DFT results

hydroxylated α-cristobalite SiO₂(101) (single silanols, 4.9 OH/nm²), C atom (in C3H8ClOSi; bonded to 2 H and 2 C) of the adsorbed product of the step O-Si(nPr)Cl2* + H2O → O-Si(nPr)Cl(OH)* + HCl (earlier: Si(nPr)Cl3 binds at O-H and loses Cl as HCl), coverage = 0.61/nm2 by r2SCAN ΔSCF on r2SCAN+rVV10 geometries (remark: its lab check passed, but had no case like this; the product may have lower forms) → core-level C 1s binding energy (from the vacuum level of the adsorbate-free surface, calibrated to one measured line) 290.29 eV